{"formula": "Ga2AlAs3(010) slab", "sg": "Imm2", "case": "18.3 Å film", "xc": "HSE06@PBE", "ionization potential [eV]": 5.43}